## Rb4PtO4 (I4/m)
r2SCAN meta-GGA results
formation energy: -1.21 eV/atom

## B₆RuSc₂ (Pbam, no. 55)
r2SCAN meta-GGA results
formation energy: -0.84 eV/atom

## KNiNpS₃ (Cmcm, no. 63)
r2SCAN meta-GGA results
formation energy: -1.49 eV/atom

## CeO(SeO4) (C2/c)
r2SCAN meta-GGA results
formation energy: -1.92 eV/atom

## Li₂O₅Ti₂ (C2/m, no. 12)
r2SCAN meta-GGA results
formation energy: -2.95 eV/atom

## BaCa₂Ga₂Mg₂ (R3̄m, no. 166)
r2SCAN meta-GGA results
formation energy: -0.32 eV/atom

## O₃PbTi (P2/c, no. 13)
r2SCAN meta-GGA results
formation energy: -2.49 eV/atom
measured: O3PbTi (macedonite, P4mm): formation enthalpy = -1198.7 kJ/mol (298.15 K)

## H₅KRb₄ (Immm, no. 71)
r2SCAN+rVV10 results
formation energy: -0.28 eV/atom

## C₁₇H₁₁NO₄ (P1̄, no. 2)
r2SCAN+rVV10 results
formation energy: -0.22 eV/atom

## Al₇La₂Mg (P4̄m2, no. 115)
r2SCAN meta-GGA results
formation energy: -0.37 eV/atom

## La₃S₆Sc (Pnnm, no. 58)
r2SCAN meta-GGA results
formation energy: -2.45 eV/atom

## Au₁₂Pd₃Zn (P4/mmm, no. 123)
r2SCAN meta-GGA results
formation energy: -0.10 eV/atom

## La₅S₄Sb (I4/mmm, no. 139)
r2SCAN+rVV10 results
formation energy: -2.21 eV/atom

## BiMnRb (P4/nmm, no. 129)
r2SCAN+rVV10 results
formation energy: -0.38 eV/atom

## Hf₂Ni₄P₄Zr (Pm, no. 6)
r2SCAN meta-GGA results
formation energy: -1.03 eV/atom

## CuSc₈Te₃ (Pm, no. 6)
r2SCAN meta-GGA results
formation energy: -0.74 eV/atom